First-principles data

Crystal  Space group  Case  Method  net magnetization [μB/atom]
CoNi3Cu2  P2/m  -  AM05  0.50
CoPt2Sn  P4/mmm  in the RhPt2Sn lattice  PBEsol+SOC  0.27